First-principles data

Al(N(CH3)2)3 + TiCl4 → Al(N(CH3)2)3Cl + TiCl3 (all species adsorbed, γ-TiAl(110), Al termination)
functional: harmonic transition-state theory on optB88-vdW//rev-vdW-DF2
remark: the same calculation in rev-vdW-DF2 missed its lab check on barriers
log10 of the forward rate constant in s⁻¹ at 200 °C, per site at unit coverages: 2.6
log10 of the forward rate constant in s⁻¹ at 300 °C, per site at unit coverages: 4.5
log10 of the forward rate constant in s⁻¹ at 400 °C, per site at unit coverages: 5.8
log10 of the backward rate constant in site⁻¹ s⁻¹ at 300 °C and unit coverages: 7.5